First-principles data

## Mg2RhIrIn2 [P42/nnm], (101) surface
DFT (LDA) results
specific surface energy: 1.36 J/m^2

## ThMg2Bi2 [P-3m1], (01-11) surface
DFT-r2SCAN results
specific surface energy: 0.38 J/m^2

## Mn2FeGa [Imm2], (110) surface
DFT-r2SCAN results
specific surface energy: 1.93 J/m^2

## trigonal Cu37Ga9Si6(10-11) surface [P3, No. 143]
DFT-r2SCAN results
specific surface energy: 1.34 J/m^2

## tetragonal MgO6Sr2Te(001) surface [I4/m, No. 87]
DFT-r2SCAN results
remark: may be polar
specific surface energy: 1.41 J/m^2

## orthorhombic K5Te(011) surface [Pmmn, No. 59]
DFT-r2SCAN results
remark: perhaps lowered by a distortion
specific surface energy: 0.09 J/m^2

## tetragonal Ga4Mg2Sn(111) surface [I4/mmm, No. 139]
DFT-r2SCAN results
specific surface energy: 0.75 J/m^2

## orthorhombic Co3O8Ti(010) surface [Immm, No. 71]
DFT-r2SCAN results
specific surface energy: 0.84 J/m^2

## V2AlC MAX phase [P63/mmc], (10-10) surface
DFT-r2SCAN results
specific surface energy: 2.31 J/m^2

## rhombohedral trizinc divanadate(01-12) surface [R-3m, No. 166]
DFT-r2SCAN results
specific surface energy: 0.85 J/m^2

## monoclinic Be2C4Hf3(101) surface [C2/c, No. 15]
DFT-r2SCAN results
specific surface energy: 1.92 J/m^2

## triclinic ordered Ta1.5Nb0.5O3(100) surface [P-1, No. 2]
DFT-r2SCAN results
specific surface energy: 1.09 J/m^2